Au2Cu2In3Sn (No. 25) by r2SCAN+SOC → electronic density of states near the Fermi level (within about 0.4 eV) 0.320 states/eV per atom
GaBP2O8 (No. 81), 2:2 superlattice by DFT (PBEsol) → conduction-band effective mass 0.86 m₀
Ca2TeSe (No. 123), 1:1 superlattice by DFT (LDA) (remark: doubtful) → conduction-band effective mass 0.34 m₀
TaVC (No. 156) by DFT (r2SCAN) (remark: doubtful: it includes the strain energy of another functional's geometry) → ΔHf -0.6 eV per atom
ZrWSSe3 (No. 164), 2:2 superlattice by optB88-vdW → computed band gap Eg 0.0 eV
C, 2D sheet by PW91 → computed band gap Eg 0.0 eV
Pt6SbAs (No. 129), 2:2 superlattice by DFT (PBE) → average volume per atom 17 Å³ per atom
Ta2Nb2AsP3 (No. 8), 1:1 superlattice by DFT (PBE) → ρ 9.079 g/cc, average nearest-neighbor distance ⟨dNN⟩ 2.548 angstrom, unit-cell parameter a 11.99 angstrom, unit cell dimension b 3.365 angstrom, unit-cell parameter c 6.765 angstrom, β (conventional cell) 106.4 °
Ni2Pd2SiGe3 (No. 6), 1:1 superlattice by DFT (r2SCAN) → electronic density of states near the Fermi level (within about 0.4 eV) 0.304 states/eV per atom
DyPtBi (No. 216) by DFT (r2SCAN) → computed band gap Eg 0.0 eV
AgIn (No. 12) by DFT (PBEsol) → average volume per atom 20 Å³ per atom
AgAu (No. 129), 4:4 superlattice by DFT (PBEsol) → average volume per atom 17 Å³ per atom